Simulation summary

formula, case, theory, remark, shortest Hf–O bond length [Å], longest Hf-O bond distance [Å], Hf–Cl bond length to the adsorbate [Å]
bare monoclinic HfO2(001), "surface Hf atom (bonded to 5 O, and to Cl of the adsorbate; 0.6 Å below the adsorbate-free surface's top heavy atom) beside intact adsorbed ZrCl4, coverage 0.95 per nm²", r²SCAN+rVV10, "the surface is metastable, as it has a lower form; partly dissociated, with a bond stretched by over 18%; a bond of the surface opens", 1.95, 2.51, 2.55